| Compound | Symmetry | System | Functional | Remark | Result |
|---|---|---|---|---|---|
| Li2Na2OSe | R-3m, no. 166 | on the lattice of Na2Li2OTe | DFT-PBEsol | - | mean nearest-neighbour distance 2.518 Å; average nearest-neighbor distance at the 8-coordinate Se site 2.835 Å |
| HfTiB4 (hafnium titanium boride) | P6/mmm, no. 191 | +1.2% uniaxial strain along [0001] | MACE-MPA-0 (machine-learned potential) | - | strain-induced change in total energy 1.924 meV/atom; uniaxial stress σ (positive in tension) 5.472 GPa |
| hafnium titanate (HfTiO4) | Pmn21, no. 31 | -2.4% biaxial strain in the (010) plane | MACE-MPA-0 (machine-learned potential) | - | strain-induced change in total energy 11.86 meV/atom; average in-plane normal stress (+ tensile, − compressive) -4.155 GPa |
| hafnium mononitride (HfN) | P-6m2, no. 187 | - | revPBE | - | density of states within about 0.2 eV of the Fermi energy 0.754 states/eV per atom; average electron speed at the Fermi level 3.453 10⁵ m/s |
| VTaNbC3 (vanadium tantalum niobium carbide) | C2/m, no. 12 | C2/m order with 67% unlike pairs | DFT-PBE | - | density of states within about 0.4 eV of the Fermi energy 0.400 states/eV per atom |
| CsLuO8S2 | C2/m, no. 12 | - | DFT-PBE | - | minimum optical phonon frequency ω_min at the Γ point (imaginary modes negative) -53.31 cm^-1; mean electronic dielectric constant ε_∞ 2.360; n_∞ (orientational average) 1.536 |
| Sr2Mn2O5 (strontium manganese oxide) | Pbam, no. 55 | spins alternating (100) planes | PBEsol+U | - | calculated band gap 1.00 eV |
| Cd2FeO6P | Cmc21, no. 36 | - | PBE+U | - | E_f -1.93 eV atom⁻¹ |
| PdNi3Ge4 (palladium nickel germanide) | Pm, no. 6 | - | DFT-PBEsol | - | length of lattice vector a 5.424 Å; unit cell dimension b 3.470 Å; lattice parameter c 5.875 Å; crystal density 8.604 g/cc; mean nearest-neighbour distance 2.363 Å; angle between the a and c axes of the conventional cell 90.22 deg |
| YGaO3 (yttrium gallium oxide) | P3m1, no. 156 | - | DFT-r2SCAN | doubtful: it includes the strain energy of another functional's geometry | E_f -2.80 eV atom⁻¹ |
| Ge2SSe | R-3m, no. 166 | - | DFT-r2SCAN | - | length of lattice vector a 3.893 Å; lattice parameter c 19.05 Å; crystal density 5.106 g/cc; mean nearest-neighbour distance 2.734 Å |
| C2SiTa | P3m1, no. 156 | - | DFT-PBE | - | density of states within about 0.4 eV of the Fermi energy 0.218 states/eV per atom; G_H 100.5 GPa; E_Hill 259.3 GPa; elastic stiffness constant C11 372.4 GPa; elastic stiffness constant C12 104.0 GPa; elastic stiffness constant C13 121.4 GPa |
| CdZnSSe | P3m1 | on the lattice of HgZnSSe | CHGNet 0.3.0+D3(BJ) (machine-learned potential) | - | G_H 8.45 GPa; E_Hill 24.03 GPa; elastic stiffness constant C11 64.88 GPa; elastic stiffness constant C12 46.40 GPa; elastic stiffness constant C13 42.14 GPa; elastic stiffness constant C33 71.73 GPa |
| ZrTi3N4 (zirconium titanium nitride) | Cmmm, no. 65 | - | CHGNet 0.3.0 (machine-learned potential) | - | atomic volume 10.3 Å3/atom |
| Ge5Si4Sn | Cm, no. 8 | - | GFN1-xTB (tight binding) | doubtful: the gap is so narrow that the bands may be inverted | effective mass of electrons 0.35 m_e |
| WMoN2 (tungsten molybdenum nitride) | P-6m2, no. 187 | +3.6% shear strain between [1-100] and [0001] | PET-OMAD-S (machine-learned potential) | - | strain-induced change in total energy 12.01 meV/atom; shear stress σ_s 10.70 GPa |